Calculated properties

PET-MAD-S 1.6 (machine-learned potential) predicts that ThSc$_{3}$ [Pm-3m, no. 221] has a bulk modulus of 56 GPa.
PBEsol predicts that P substituting for S (next to 3 W) in WVS2Se2 [P3m1] (1 in 8) has a density of states within about 0.4 eV of the Fermi level of 0.399 states/eV per atom, a spin polarisation near the Fermi level of -13.14 %, a net spin moment of the cell of 2.878 μB and a largest spin moment on one atom of 0.871 μB.
PBEsol predicts that a nanosheet of GeBiSbSe$_{4}$ has a density of states within about 0.4 eV of the Fermi level of 0.147 states/eV per atom.
Measurements on Si0.5Ge0.5 (alloy, amorphous) find an optical gap of 1.45 eV (film, hydrogenated a-Si,Ge:H, about 50 at.% Ge, glow discharge, Tauc plot). HSE06 predicts that a (1 1 0)-oriented surface of zinc blende Si$_{0.5}$Ge$_{0.5}$ (H-passivated thin film, t = 4.0 Å) has a calculated band gap of 2.97 eV.
PBEsol predicts that Sr$_{3}$Zn$_{6}$As$_{2}$PSb$_{3}$ [P31m, no. 157] has a density of 5.584 g/cm³, a mean distance to the nearest neighbour of 2.665 Å, a lattice constant a of 7.469 Å, a lattice constant c of 7.395 Å, a mean distance from As to its 4 nearest neighbours of 2.601 Å and a mean distance from P to its 4 nearest neighbours of 2.503 Å.
rev-vdW-DF2 predicts that P substituting for Se (next to 3 Hf) in HfTiS2Se2 [P3m1] (1 in 8) (remark: doubtful) has a net spin moment of the cell of 0.126 μB and a largest spin moment on one atom of 0.010 μB.
PBE0@PBE gives a nanosheet of CaH$_{2}$O$_{2}$ [P-3m1, no. 164] (1 ML) a calculated smallest direct gap of 6.083 eV.
PBEsol predicts that a (0 1 0)-oriented surface of AlBP$_{2}$ [Cm, no. 8] (d$_{slab}$ = 5.0 Å) has a work function of 5.03 eV.